DFT results

According to r2SCAN meta-GGA, ScZn2Al2 [I4/mmm, no. 139] has a V/N of 17 Å³ per atom.
According to r2SCAN+rVV10, C11H12Cl2N2OS [P-1] has a me* at 12° from a of 11 m₀ and an effective mass of electrons at an angle of 3° to the crystallographic b axis of 38 m₀.
According to r2SCAN+rVV10, La3GaTe6 [Cmc21, no. 36] has a V/N of 36 Å³ per atom.
At the r2SCAN meta-GGA level, La3MgRh8 [R3m, no. 160] shows a N(EF) of 0.62 per eV per atom.
According to r2SCAN meta-GGA, NiIr3B3 [R-3, no. 148] has a bulk modulus K of 258 GPa.
At the r2SCAN meta-GGA level, V2PdGa [P4/mmm, no. 123] shows a 4p-projected electron count per Ga site in the occupied bands of 2.5 and a DOS-weighted average of E − EF over occupied Ga 4p states of -3.18 eV.
According to r2SCAN meta-GGA, CsHIF7 [P-1] has a C45 of 0.1 GPa, a C46 of 1.1 GPa and a C56 of -1.3 GPa.
According to r2SCAN meta-GGA, Ti2Ta4Nb [P-1, no. 2] has an absolute value of eQV_zz/h at the niobium nucleus of 22.2 MHz and a highest nuclear quadrupole resonance frequency of niobium of 3.59 MHz.